Simulation summary

compound  space group  system  method  remark  surface energy γ [J/m²]  experiment
Ba2PdAu  P21/m  (100) surface  DFT (r2SCAN)  -  0.54  -
hP12-tungsten diboride (0001)  -  -  DFT (r2SCAN)  -  2.95  -
ThGeSe (001)  I4/mmm, no. 139  -  r2SCAN+rVV10  -  0.60  -
alpha-gallium germanium telluride (0001)  -  -  r2SCAN+rVV10  -  0.13  -
La2Si  I4/mcm  (110) surface  DFT-PBE  perhaps lowered by a distortion  0.84  -
Ba3SnO (101)  Imma, no. 74  -  r2SCAN+rVV10  -  0.75  -
TlYTe2 (0001)  P-3m1, no. 164  alternative slab cut  r2SCAN+rVV10  may be polar  0.63  -
RaNi2Si2 (001)  Cmcm, no. 63  another termination, nonmagnetic calculation  r2SCAN+rVV10  -  1.13  -
Cs2BeO2  P21/c  (010) surface  r2SCAN+rVV10  -  0.26  -
β-cobalt(III) oxyhydroxide (01-12)  -  NSP calculation  r2SCAN+rVV10  -  1.52  -
rock-salt zirconium(IV) carbide (100)  Fm-3m, no. 225  -  DFT-PBE  -  1.59  ZrC (Fm-3m): mean surface energy = 0.9 J/m²
YAgGe (11-21)  P-62m, no. 189  -  DFT-PBE  -  1.09  -
purple plague (AuAl2)  Fm-3m  (331) surface  DFT-PBE  -  1.12  -
CaAu12Pb3Bi2 (10-11)  P3m1, no. 156  -  DFT (r2SCAN)  -  0.68  -
AgScSe2  R-3m  (0001) surface  r2SCAN+rVV10  -  0.58  -
KHf2Se4 (001)  P2/m, no. 10  -  DFT-PBE  -  0.20  -
Y2HgS4  P-1  (001) surface  r2SCAN+rVV10  -  0.17  -
YPtBi  F-43m  (111) surface  r2SCAN+rVV10  -  1.51  -
LuYHg2  Fm-3m  (110) surface  DFT (r2SCAN)  -  1.05  -
Na3TaBr2F6  P-1  (001) surface, another cut  r2SCAN+rVV10  perhaps lowered by a distortion  0.20  -
CrMn (211)  Pm-3m, no. 221  -  r2SCAN+rVV10  -  2.15  -
LaPt2Ge2 (101)  P4/nmm, no. 129  -  DFT (r2SCAN)  -  1.19  -
Mg5Pd4Pt2Hg (001)  P4mm, no. 99  -  DFT (r2SCAN)  -  1.08  -
YCu4Al (010)  Cmmm, no. 65  -  DFT (r2SCAN)  -  1.51  -
Li2BaI4 (100)  I422, no. 97  -  r2SCAN+rVV10  -  0.20  -
YSeCl (001)  Pmmn, no. 59  -  r2SCAN+rVV10  -  0.11  -
BaZnSi (001)  P4/nmm, no. 129  -  DFT-PBE  -  0.19  -
BaNi12Be6  R-3m  (11-20) surface, no spin  DFT (r2SCAN)  -  1.91  -
Pa3PbB (110)  Pm-3m, no. 221  -  r2SCAN+rVV10  -  1.76  -
CsAu2Sn  Cmcm  (010) surface  DFT (r2SCAN)  -  0.11  -
CuZn2Te3 (010)  Cmc2_1, no. 36  -  DFT-PBE  -  0.26  -
BaSn2H (01-11)  P3m1, no. 156  -  r2SCAN+rVV10  -  0.37  -